First-principles data

CaLaAgSi3 (Fmmm) was studied in r2SCAN, where its reflectance dip wavelength equals 670 nm and its reflectance at the dip minimum equals 40 %. Within r2SCAN, β-erbium dihydride (Fm-3m) is found to have a reflectance dip wavelength of 660 nm and a reflectance at the dip minimum of 1 %. Ca6As2ON (P4/mmm) was studied in r2SCAN, where its reflectance dip wavelength equals 730 nm and its reflectance at the dip minimum equals 6 %. HfNb3C4 (Cmmm) was studied in r2SCAN, where its reflectance dip wavelength equals 480 nm and its reflectance at the dip minimum equals 33 %. WAlSi (P3212) was studied in r2SCAN, where its reflectance dip wavelength equals 460 nm and its reflectance at the dip minimum equals 40 %. ZrTa2Ir2Ga2 (R-3m) was studied in r2SCAN, where its reflectance dip wavelength equals 690 nm and its reflectance at the dip minimum equals 42 %. Within r2SCAN, MgNiZn3 (P1) is found to have a reflectance dip wavelength of 550 nm and a reflectance at the dip minimum of 60 %. Within r2SCAN, ZrTi2SnC (P4/mmm) is found to have a reflectance dip wavelength of 460 nm and a reflectance at the dip minimum of 44 %. ScHfNi4 (F-43m) was studied in r2SCAN, where its reflectance dip wavelength equals 420 nm and its reflectance at the dip minimum equals 50 %. Within r2SCAN, ScRhSi2 (Pnma) is found to have a reflectance dip wavelength of 720 nm and a reflectance at the dip minimum of 47 %. CaGa4 (C2/m) was studied in r2SCAN, where its reflectance dip wavelength equals 630 nm and its reflectance at the dip minimum equals 57 %. HfTi2Mo (Immm) was studied in r2SCAN, where its reflectance dip wavelength equals 390 nm and its reflectance at the dip minimum equals 51 %.